Computed values

With PBE0@PBE, we obtain for ordered Ge0.5Si2.5N4 (space group No. 82) a theoretical width of the largest electronic gap close to EF of 5.890 eV and a theoretical energy gap between occupied and unoccupied states of 5.890 eV.